Calculated properties

Within r²SCAN+rVV10, trigonal Ra2Ba4Au3Sb3 [No. 164] is found to have a net spin moment of 0.00 Bohr magnetons per atom.
Ba2SrCu3O7 [Pmmm] was studied in r²SCAN, where its net spin moment equals 0.00 Bohr magnetons per atom.
Within r²SCAN, rhombohedral Mg2HgO3 [No. 166] is found to have a net spin moment of 0.00 Bohr magnetons per atom.
Within r²SCAN, Cr3GaC [Cmcm] is found to have a net spin moment of 0.00 Bohr magnetons per atom.
Within r²SCAN, hexagonal RaRhCuH6 [No. 176] is found to have a net spin moment of 0.00 Bohr magnetons per atom.
Within r²SCAN+rVV10, hexagonal silica (SiO2) [No. 194] is found to have a net spin moment of 0.00 Bohr magnetons per atom.
triclinic Cs4Ag2VPS8 [No. 1] was studied in HSE06, where its net spin moment equals 0.00 Bohr magnetons per atom.
Within r²SCAN, half-Heusler TiNiGe [No. 216] is found to have a net spin moment of 0.00 Bohr magnetons per atom.
orthorhombic carbon dioxide (CO2) [No. 19] was studied in optB86b-vdW, where its net spin moment equals 0.00 Bohr magnetons per atom.
Within r²SCAN, Cu4HfO4 [P2/c] is found to have a net spin moment of 0.00 Bohr magnetons per atom.
tetragonal La3MnPO3Te [No. 129] was studied in HSE06, where its net spin moment equals 0.00 Bohr magnetons per atom.
trigonal vanadium pentoxide (V2O5) [No. 150] was studied in r²SCAN+rVV10, where its net spin moment equals 0.00 Bohr magnetons per atom.